Simulation summary

Within RPBE ΔSCF on r²SCAN+rVV10 geometries, a surface Mo atom (bonded to 10 Mo, and to Cl of the adsorbate; 0.1 Å above the adsorbate-free surface's top heavy atom; one of 2 alike) beside intact adsorbed SiMeCl3 on bare Mo(110) (coverage 0.89 per nm²) (remark: its lab check passed, but had no case like this; at best metastable, as a reacted form is lower) is found to have a BE(Mo 3d5/2) relative to the Fermi edge with single-line experimental calibration of 227.72 eV and an E_B(Mo 3d5/2) − E_B(substrate Mo 3d5/2) of -0.18 eV.